Simulation summary

At the PBEsol ΔSCF on r2SCAN+rVV10 geometries level, a C atom (bonded to O and W, and to Ni of the surface; one of 2 alike) of intact adsorbed W(CO)6 on pristine NiAl (110) facet (surface concentration Γ = 1.08 nm⁻²) (remark: its lab check passed, but had no case like this; at best metastable, as a reacted form is lower) shows a core-level C 1s binding energy (from the Fermi level, calibrated to one measured line) of 285.57 eV.

At the r2SCAN ΔSCF on r2SCAN+rVV10 geometries level, a C atom (bonded to 3 H and C; C-C 1.49 Å; the higher in binding energy of 2 such; one of 2 alike) of gaseous pentamethylcyclopentadiene (C5Me5H) (isolated molecule) shows a core-level C 1s binding energy (from the vacuum level, calibrated to one measured line) of 290.36 eV, a core-level C 1s binding-energy shift (relative to C bonded to 4 H in gaseous CH4) of -0.48 eV, an initial-state part of the C 1s shift (relative to C bonded to 4 H in gaseous CH4) of 0.30 eV and a final-state (screening) part of the C 1s shift (relative to C bonded to 4 H in gaseous CH4) of -0.78 eV.

At the r2SCAN ΔSCF on r2SCAN+rVV10 geometries level, a C atom (in C6H16NSi; bonded to 3 H and Si; one of 2 alike) of the adsorbed product of the step O-H* + SiMe3(NEt2) → O-SiMe2(NEt2)* + CH4 on (101) face of alpha-cristobalite SiO2 carrying 4.9 hydroxyls per square nanometre as single silanols (surface concentration Γ = 0.61 nm⁻²) (remark: its lab check passed, but had no case like this; the product may have lower forms) shows a core-level C 1s binding energy (from the vacuum level of the adsorbate-free surface, calibrated to one measured line) of 289.94 eV.

At the r2SCAN ΔSCF on r2SCAN+rVV10 geometries level, a C atom (in C5H5Ru; bonded to H, 2 C and Ru; one of 5 alike) of the adsorbed product of the step RuCp2 → Ru(C5H5)* + C5H5* on bare Pt(111) (coverage 0.94 per nm²) (remark: its lab check passed, but had no case like this; the program warned about the relaxation's electronic state; the product may have lower forms) shows a core-level C 1s binding energy (from the Fermi level, calibrated to one measured line) of 284.41 eV.

At the r2SCAN ΔSCF on r2SCAN+rVV10 geometries level, a C atom (in C2H6In; bonded to 3 H and In) of reacted InMe3 (split into C2H6In (on Si and Ti) and CH3 (on Si)) on clean (001) face of TiSi2 in the C54 structure (surface concentration Γ = 0.64 nm⁻²) (remark: its lab check passed, but had no case like this; the thin slab distorts; the surface is metastable, as it has a lower form; other products may be lower) shows a core-level C 1s binding energy (from the Fermi level, calibrated to one measured line) of 284.12 eV.

According to RPBE ΔSCF on r2SCAN+rVV10 geometries, a C atom (in C8H10O2Ru; bonded to 2 H, C and Ru; one of 2 alike) of the adsorbed product of the step Ru(dmbd)(CO)3 → Ru(dmbd)(CO)2* + CO* (dmbd = 2,3-dimethylbutadiene) on (2×2)-O_hcp/Ru(0001) at θ_O = 0.25 (surface concentration Γ = 0.99 nm⁻²) (remark: its lab check passed, but had no case like this; the product may have lower forms) has a core-level C 1s binding energy (from the Fermi level, calibrated to one measured line) of 283.53 eV.

According to HSE06 ΔSCF on r2SCAN+rVV10 geometries, a C atom (in C4H10AlO; bonded to 3 H and C; one of 2 alike) of the adsorbed product of the step Si-H* + AlMe2(OiPr) → Si-AlMe(OiPr)* + CH4 on silicon (100) surface in the 2×1 reconstruction with one hydrogen atom bonded to each dimer atom (surface concentration Γ = 0.85 nm⁻²) (remark: its lab check passed, but had no case like this; the product may have lower forms) has a core-level C 1s binding energy (from the vacuum level of the adsorbate-free surface, calibrated to one measured line) of 289.29 eV.

At the r2SCAN ΔSCF on r2SCAN+rVV10 geometries level, a C atom (bonded to H, 2 C and Ru; one of 5 alike) of intact adsorbed RuCpEt(CO)2 on O-covered Mo(110) (0.50 ML, threefold sites, 2×1) (surface concentration Γ = 0.89 nm⁻²) (remark: its lab check passed, but had no case like this) shows a core-level C 1s binding energy (from the Fermi level, calibrated to one measured line) of 284.53 eV.